Compound, System, Functional, Remark, Quadrupole coupling C_Q of ¹¹⁵In [MHz]
underdense amorphous InGaZnO4 of density 4.75 g/cm³, "In atom (bonded to 5 O; to 6 O without the defect; 3.07 Å from the defect) at an O vacancy (charge 0; the missing O was bonded to 2 In and 1 Ga; nearest metals In at 1.5 Å, Ga at 1.9 Å, Zn at 3.0 Å, In at 3.1 Å and Ga at 3.4 Å)", LAK on r²SCAN geometries, "such values missed their lab check, which had only other elements; a learned potential made the glass; includes a lasting rearrangement of the glass", 250